DFT results

r2SCAN predicts that a (101)-oriented Co<sub>4</sub>Fe<sub>3</sub> surface (I4/mmm, tetragonal) (8.3 Å thick film) has a density of electronic states g(E) within roughly 0.2 eV on either side of the Fermi level of 0.594 states/eV per atom, a spin polarisation in the vicinity of the Fermi level of -53.42 % and a highest spin moment of any atom of 3.168 μ_B.